First-principles data

With LDA, we obtain for Pca2₁ Hf0.5Zr0.5O2 (Hf16Zr16O64 SQS supercell, one configuration, matched to the polar phase's (011) plane at +2% biaxial strain, own lowest-energy orientation) (remark: not checked against measurements) an energy relative to the polar orthorhombic Pca2_1 film of 0.0 meV per formula unit.

Calculations on titanium-doped HfO2, antipolar orthorhombic phase (Pbca), dopant concentration 12.5% of cation sites (Hf28Ti4O64 SQS supercell, one configuration, matched to the polar phase's (111) plane at +2% biaxial strain, own lowest-energy orientation) with PBEsol (remark: not checked against measurements) yield an energy relative to the polar orthorhombic Pca2_1 film of 5.1 meV per formula unit.

With r2SCAN, we obtain for polar orthorhombic (Pca21) ZrO2 with Ba on 6.25% of the cation sites and compensating vacancies on 3.12% of the O sites (clamped to the polar phase's (001) plane at 0% biaxial strain, in its own lowest orientation, one quasi-random Zr30Ba2O62 cell) (remark: not checked against measurements) an energy relative to the polar orthorhombic Pca2_1 film of 0.0 meV per formula unit.

With HSE06 on r2SCAN+rVV10 geometries, we obtain for Nd-doped polar orthorhombic HfO2 (Pca2₁) with Nd on 6.25% of cation sites and charge-compensating vacancies on 1.56% of O sites (Hf30Nd2O63 SQS supercell, one configuration, matched to the polar phase's (111) plane at +2% biaxial strain, own lowest-energy orientation) (remark: not checked against measurements) an energy relative to the polar orthorhombic Pca2_1 film of 0.0 meV per formula unit.

With r2SCAN+rVV10, we obtain for tetragonal P42/nmc ZrO2 with Sr substituting 6.25% of the cation sites and charge-compensating vacancies on 3.12% of the O sites (Zr30Sr2O62 SQS supercell, one configuration, matched to the polar phase's (111) plane at -2% biaxial strain, own lowest-energy orientation) (remark: this method missed its lab check) an energy relative to the polar orthorhombic Pca2_1 film of -29.7 meV per formula unit.

With LDA, we obtain for vacancy-compensated Sc-doped HfO2 (monoclinic, P21/c) with 6.25% Sc on cation sites and 1.56% vacancies on O sites (Hf30Sc2O63 SQS supercell, one configuration, matched to the polar phase's (001) plane at 0% biaxial strain, own lowest-energy orientation) (remark: not checked against measurements) an energy relative to the polar orthorhombic Pca2_1 film of -43.6 meV per formula unit.

With r2SCAN, we obtain for tetragonal P42/nmc HfO2 with La substituting 12.5% of the cation sites and charge-compensating vacancies on 3.12% of the O sites (Hf28La4O62 SQS supercell, one configuration, matched to the polar phase's (001) plane at +2% biaxial strain, own lowest-energy orientation) (remark: the same calculation in r2SCAN+rVV10 missed its lab check; the polar phase is strongly distorted; the tetragonal cell is distorted, and is tetragonal only on average) an energy relative to the polar orthorhombic Pca2_1 film of -11.9 meV per formula unit.

Calculations on vacancy-compensated Er-doped HfO2 (monoclinic, P21/c) with 6.25% Er on cation sites and 1.56% vacancies on O sites (Hf30Er2O63 SQS supercell, one configuration, matched to the polar phase's (001) plane at -2% biaxial strain, own lowest-energy orientation) with HSE06 on r2SCAN+rVV10 geometries (remark: not checked against measurements) yield an energy relative to the polar orthorhombic Pca2_1 film of -40.5 meV per formula unit.